Simulation summary

Calculations on an O atom (bonded to 4 In; 2.61 Å from the defect) at an O vacancy holding two H (charge 0; as two H on metals; the missing O was bonded to 3 In and 1 Zn; nearest metals In at 2.1 Å, In at 2.2 Å, Zn at 2.3 Å, In at 3.1 Å and In at 3.2 Å) in amorphous indium gallium zinc oxide with an atomic ratio of In:Ga:Zn = 10:1:1 with LAK on r2SCAN geometries (remark: such values missed their lab check; a learned potential made the glass) yield a quadrupole coupling C_Q of ¹⁷O of -2.73 MHz.

Calculations on an O atom (bonded to 1 In, 1 Ga and 2 Zn; 2.88 Å from the defect) at an O vacancy holding two H (charge 0; as two H on metals; the missing O was bonded to 3 Ga; nearest metals Ga at 1.6 Å, Ga at 2.1 Å, Ga at 2.8 Å, Ga at 2.9 Å and Zn at 3.3 Å) in amorphous InGaZnO4 (cooled at 3 K/ps) with r2SCAN (remark: such values missed their lab check; a learned potential made the glass; includes a lasting rearrangement of the glass) yield a quadrupole coupling C_Q of ¹⁷O of -2.63 MHz and a field-gradient asymmetry η of 0.57.

With HSE06 on r2SCAN geometries, we obtain for an O atom (bonded to 3 In and 1 Zn; 3.76 Å from the defect) at interstitial H (charge +1; as a hydroxyl; nearest metals Zn at 2.5 Å, In at 2.7 Å, Zn at 2.7 Å, In at 2.8 Å and Zn at 2.8 Å) in amorphous indium gallium zinc oxide with an atomic ratio of In:Ga:Zn = 3:1:1 (remark: such values missed their lab check; a learned potential made the glass; the sign means little, as η is near 1) a quadrupole coupling C_Q of ¹⁷O of 2.69 MHz.

Calculations on an O atom (bonded to 3 In and 1 Zn; 3.04 Å from the defect) at interstitial H (charge +1; as a hydroxyl; nearest metals Zn at 2.3 Å, In at 2.4 Å, Ga at 2.5 Å, Zn at 2.7 Å and In at 3.0 Å) in amorphous In-Ga-Zn oxide (In:Ga:Zn = 4:2:3) with HSE06 on r2SCAN geometries (remark: such values missed their lab check; a learned potential made the glass; includes a lasting rearrangement of the glass) yield a quadrupole coupling C_Q of ¹⁷O of 4.39 MHz.

With HSE06 on r2SCAN geometries, we obtain for an O atom (bonded to 4 In; 3.10 Å from the defect) at an O vacancy holding two H (charge +2; as one H on metal and a hydroxyl; the missing O was bonded to 3 In; nearest metals In at 2.0 Å, In at 2.3 Å, In at 2.6 Å, In at 2.9 Å and In at 3.3 Å) in amorphous indium gallium zinc oxide with an atomic ratio of In:Ga:Zn = 5:1:6 (remark: such values missed their lab check; a learned potential made the glass) a quadrupole coupling C_Q of ¹⁷O of 1.45 MHz.

With r2SCAN, we obtain for an O atom (bonded to 3 In and 1 Zn at 1.94 to 2.29 Å) in amorphous indium gallium zinc oxide with an atomic ratio of In:Ga:Zn = 2:2:1 (defect-free, quenched sample 1) (remark: such values missed their lab check; a learned potential made the glass) a quadrupole coupling C_Q of ¹⁷O of -2.59 MHz and a field-gradient asymmetry η of 0.65.

With LAK on r2SCAN geometries, we obtain for an O atom (bonded to 1 In and 3 Zn at 1.97 to 2.19 Å) (the lower in coupling of 2 such) in amorphous In-Ga-Zn oxide (In:Ga:Zn = 1:1:4) (defect-free, quenched sample 2) (remark: such values missed their lab check; a learned potential made the glass) a quadrupole coupling C_Q of ¹⁷O of -2.55 MHz.

With LAK on r2SCAN geometries, we obtain for an O atom (bonded to 2 In and 1 Zn; to 3 In and 1 Zn without the defect; 2.70 Å from the defect) at an O vacancy holding two H (charge 0; as two H on metals; the missing O was bonded to 1 In, 1 Ga and 2 Zn; nearest metals Zn at 1.9 Å, Ga at 1.9 Å, Zn at 2.2 Å, In at 2.8 Å and Ga at 3.4 Å) in amorphous indium gallium zinc oxide with an atomic ratio of In:Ga:Zn = 3:1:2 (remark: such values missed their lab check; a learned potential made the glass) a quadrupole coupling C_Q of ¹⁷O of 5.41 MHz.

With r2SCAN, we obtain for an O atom (bonded to 2 In and 1 Ga; 3.73 Å from the defect) at interstitial H (charge +1; as a hydroxyl; nearest metals In at 2.7 Å, In at 2.8 Å, In at 2.9 Å, In at 3.0 Å and In at 3.1 Å) in amorphous indium gallium zinc oxide with an atomic ratio of In:Ga:Zn = 4:1:1 (remark: such values missed their lab check; a learned potential made the glass; includes a lasting rearrangement of the glass) a quadrupole coupling C_Q of ¹⁷O of 5.25 MHz and a field-gradient asymmetry η of 0.25.

Calculations on an O atom (neighbours Zn at 1.84 Å (which has 3 O), Zn at 1.89 Å (4 O), Zn at 1.94 Å (4 O); 2.89 Å from the defect) at an O vacancy (charge 0; the missing O was bonded to 1 Ga and 2 Zn; nearest metals Ga at 1.6 Å, Zn at 1.7 Å, Zn at 2.4 Å, Zn at 2.8 Å and Zn at 2.8 Å) in amorphous Ga-Zn oxide (Ga:Zn = 1:5) with HSE06 on r2SCAN geometries (remark: such values missed their lab check; a learned potential made the glass) yield a quadrupole coupling C_Q of ¹⁷O of 4.26 MHz and a field-gradient asymmetry η of 0.36.

Calculations on an O atom (bonded to 3 Ga; 2.81 Å from the defect) at interstitial H (charge -1; as a hydroxyl; nearest metals Ga at 2.4 Å, Ga at 2.4 Å, Ga at 2.4 Å, Ga at 2.5 Å and Ga at 2.8 Å) in amorphous indium gallium zinc oxide with an atomic ratio of In:Ga:Zn = 1:4:1 with HSE06 on r2SCAN geometries (remark: such values missed their lab check; a learned potential made the glass; it may ionize in a larger cell; metals trap two of the electrons, and in HSE06 such forms are almost never as stable as charge +1) yield a quadrupole coupling C_Q of ¹⁷O of 4.20 MHz.

Calculations on an O atom (bonded to 3 In and 1 Zn; to 3 In without the defect; 3.92 Å from the defect) at an O vacancy (charge 0; the missing O was bonded to 2 In, 1 Ga and 1 Zn; nearest metals Ga at 1.8 Å, In at 2.1 Å, In at 2.1 Å, Zn at 2.5 Å and Ga at 3.5 Å) in amorphous indium gallium zinc oxide with an atomic ratio of In:Ga:Zn = 5:1:3 with r2SCAN (remark: such values missed their lab check; a learned potential made the glass) yield a quadrupole coupling C_Q of ¹⁷O of -2.50 MHz and a field-gradient asymmetry η of 0.86.